Simulation summary

At the r2SCAN+rVV10 level, the reaction Si-F + HF → Si-F + HF of one molecule with one Si-F bond in fluorosilicate glass (SiOF) with 7 atomic percent fluorine (model composition Si36F8O68) (at one 1.59 Å bond picked as typical, with the attacked Si bonded to 1 F and 3 O, and the leaving F to 1 Si, with the molecule beside it, before it reacts) (remark: the glass is a bond-switching model) shows a Si(attacked)–F(leaving) distance of 1.59 Å, a distance of the molecule's fluorine atom from the attacked silicon atom of 4.32 Å, a distance between the attacking molecule's fluorine and the transferring hydrogen of 0.94 Å and a distance of the transferred hydrogen atom from the leaving fluorine atom of 4.42 Å.